## In3AsSe6 (P-1), non-spin-polarized
r2SCAN+rVV10 results
computed E_g (direct): 0.99 eV